Calculated properties

PBE+rVV10L predicts that a thin film exposing the (110) face of titanium mononitride (TiN) (about 8 Å thick) has a workfunction of 3.15 eV.
DFT (PBEsol) predicts that Ge substituting for Ga in GaAl3N4 in P3m1 (1 in 4) has a unit-cell parameter a of 3.137 Å, a lattice parameter c of 10.14 Å, an average distance from the dopant site to its 4 nearest neighbors of 1.948 Å and a change in average atomic volume of 1.072 %.
PET-OMat-S (machine-learned potential) gives CoNiSi2 in P21 a mean atomic volume of 11.1 Å³ per atom.
DFT (PBE) gives a (11-20) slab of silicon carbide (SiC) in R-3m, no. 166 (6.2 Å film) a workfunction of 4.98 eV. In the lab, SiC (4H, P63mc) shows a work function of 4.5 eV.
DFT-LDA gives a (11-20) slab of NbSiC$_{2}$ in P6$_{3}$mc, no. 186 (8.0 Å film) a workfunction of 3.89 eV.
PET-OMat-S (machine-learned potential) predicts that a neutral N monovacancy (site 2 of 4) in α-silicon nitride (28-atom cell, N-rich) has a formation energy E$_{f}$ of 4.85 eV.
DFT (PBEsol) gives an atomically thin sheet of HfSnSeS$_{3}$ an E$_{f}$ of -0.90 eV atom⁻¹.
r2SCAN meta-GGA gives a W dopant on a Mo site (next to 4 Ir and 8 Mo) in Mo$_{6}$IrCu in P4/mmm, no. 123 (16.7% W) a N(E) within ~0.4 eV of E$_{F}$ of 0.758 states/eV per atom.
RPBE gives a neutral Si-on-Ge antisite defect (site 3 of 6) in ordered Ge$_{0.75}$Si$_{0.25}$ in P3m1, no. 156 (32-atom cell, Si-rich) (remark: doubtful: it includes the strain energy of another functional's geometry) a formation energy E$_{f}$ of -0.02 eV.
revPBE+D3(BJ) predicts that ordered CdSe$_{0.1}$S$_{0.1}$Te$_{0.8}$ in Pm, no. 6 (remark: doubtful: it includes the strain energy of another functional's geometry) has an E$_{f}$ of -0.31 eV atom⁻¹.
MACE-MPA-0 (machine-learned potential) predicts that the (10-10) surface of Cu2InGaO4 in P-3m1 (10.9 Å film) has a specific surface energy of 0.53 J/m2.
PBE+D3(BJ) gives PtSSe in P2$_{1}$/m, no. 11 a unit-cell parameter a of 4.767 Å, a cell length b of 3.676 Å, a lattice parameter c of 6.361 Å and an interaxial angle β in the conventional cell of 90.25 °.
HSE06@PBE gives a (111) slab of antifluorite lithium sulphide in Fm-3m, no. 225 (13.1 Å film) a valence band maximum below the vacuum level of 5.30 eV.
DFT (PBEsol) predicts that a neutral O vacancy (site 6 of 6) in MgZnO2 in P3m1 (36-atom cell, from the pure elements) has a formation energy E$_{f}$ of 4.40 eV.
r2SCAN meta-GGA gives a Si dopant on a B site (site 1 of 2) in GaB$_{2}$As$_{3}$ in P3m1, no. 156 (1 in 8) an energy of substitution of 0.91 eV.
DFT-LDA gives an atomically thin sheet of 3R-tungsten disulphide in R3m, no. 160 (1 layer) an electron affinity χ of 3.95 eV.
optB88-vdW gives a Sr dopant on a Ba site in 2H-barium cobaltite (16.7% Sr) (remark: doubtful: the cells may differ in a second way, such as a distortion that only some of them made, so their differences needn't come from the stated change) a N(E) within ~0.4 eV of E$_{F}$ of 0.446 states/eV per atom.
PET-MAD-S 1.6 (machine-learned potential) predicts that a neutral C vacancy (site 2 of 2) in Zr4C3N in R-3m (32-atom cell, from the pure elements) has a formation energy E$_{f}$ of 1.58 eV.
DFT (PBE) predicts that neutral interstitial Si in ordered ZrGe$_{0.5}$Si$_{0.5}$O$_{4}$ in I-4, no. 82 (24-atom cell) has a max. displacement of host atoms of 1.517 Å.
rSCAN gives ordered AlP$_{0.25}$As$_{0.75}$ in Cm, no. 8 (remark: doubtful: it includes the strain energy of another functional's geometry) an E$_{f}$ of -0.66 eV atom⁻¹.
PET-OMat-S (machine-learned potential) gives Cd substituting for In in In in Im-3m (1 in 32) an energy of substitution of 0.08 eV.
DFT (PBE) gives a (110) film of Cu (about 10 Å thick, with Ni for the outermost Cu) (remark: doubtful) a workfunction of 4.54 eV.
MACE-MPA-0+D3(BJ) (machine-learned potential) gives a neutral Se vacancy in Ga4TeSeS2 in P3m1 (32-atom cell, from the pure elements) a formation energy E$_{f}$ of 2.85 eV.
HSE06@PBE gives a (010) slab of Be$_{3}$ZnSTeSe$_{2}$ in Cm, no. 8 (7.6 Å film) a computed E$_{g}$^dir of 2.746 eV.